When BiP2O6F (P-1) is calculated with r²SCAN+rVV10, the heat of formation is -2.26 eV per atom.

We ran DFT-r2SCAN on BiYSr2Se5 (P-1, no. 2) and found that its heat of formation is -1.76 eV per atom.